{"compound": "AgCuNiSn", "space_group": "Ama2", "system": "(010) surface, 4.5 Å film", "method": "HSEsol", "remark": "doubtful: it includes the strain energy of another functional's geometry", "surface energy per unit area [J/m2]": 1.03}
{"compound": "ZnTi2Ge3", "space_group": "Amm2", "system": "(010) facet, 5.5 Å thin film", "method": "PET-OMat-S (machine-learned potential)", "remark": "doubtful: the cells may differ in a second way, such as a distortion that only some of them made, so their differences needn't come from the stated change", "surface energy per unit area [J/m2]": 1.62}
{"compound": "Ti3Ru", "space_group": "Immm", "system": "(100) surface, 9.2 Å film", "method": "SG4", "remark": "doubtful: it includes the strain energy of another functional's geometry", "surface energy per unit area [J/m2]": 2.58}
{"compound": "PbAg2Br4", "space_group": "C2/m", "system": "(010) facet, 11.2 Å thin film", "method": "r2SCAN", "remark": "doubtful: it includes the strain energy of another functional's geometry", "surface energy per unit area [J/m2]": 0.18}
{"compound": "sodium peroxide", "space_group": "P6_3/mmc", "system": "(11-20) facet, 5.5 Å thin film", "method": "r2SCAN+D4", "surface energy per unit area [J/m2]": 0.90}
{"compound": "AlIrNbLi", "space_group": "F-43m", "system": "(110) facet, 6.5 Å thin film", "method": "r2SCAN", "surface energy per unit area [J/m2]": 2.32}
{"compound": "ScAgTe2", "space_group": "P-421m", "system": "(001) surface, 9.1 Å film", "method": "mBEEF", "remark": "doubtful: it includes the strain energy of another functional's geometry", "surface energy per unit area [J/m2]": 0.25}
{"compound": "Ga2Nb3C", "space_group": "P4_132", "system": "(001) facet, 5.3 Å thin film", "method": "r2SCAN+D3(BJ)", "surface energy per unit area [J/m2]": 2.89}
{"compound": "Mo4W2Ta2Ti", "space_group": "C2/m", "system": "(100) facet, 12.8 Å thin film", "method": "EAM (force field)", "surface energy per unit area [J/m2]": 2.66}
{"compound": "Ga3Ti2", "space_group": "P4/m", "system": "(110) facet, 8.8 Å thin film", "method": "HSE06", "remark": "doubtful: it includes the strain energy of another functional's geometry", "surface energy per unit area [J/m2]": 2.20}
{"compound": "La5Se4S", "space_group": "I4/mmm", "system": "(100) facet, 8.5 Å thin film", "method": "r2SCAN", "surface energy per unit area [J/m2]": 0.98}
{"compound": "ZnCdBa2O2S2", "space_group": "P3m1", "system": "(11-20) facet, 6.1 Å thin film", "method": "PBEsol+D3(BJ)", "remark": "doubtful: it includes the strain energy of another functional's geometry", "surface energy per unit area [J/m2]": 0.90}
{"compound": "HgCd2Te3", "space_group": "Imm2", "system": "(100) facet, 9.2 Å thin film", "method": "r2SCAN", "surface energy per unit area [J/m2]": 0.22}
{"compound": "Ti2NbC2N", "space_group": "I4mm", "system": "(100) surface, 9.2 Å film", "method": "PBEsol", "surface energy per unit area [J/m2]": 3.39}
{"compound": "Sc2Pt2In", "space_group": "P4/mbm", "system": "(100) surface, 11.3 Å film", "method": "HSE06", "remark": "doubtful: it includes the strain energy of another functional's geometry", "surface energy per unit area [J/m2]": 1.51}
{"compound": "HfGe2", "space_group": "P6222", "system": "(0001) surface, 21.0 Å film", "method": "PBEsol", "surface energy per unit area [J/m2]": 1.76}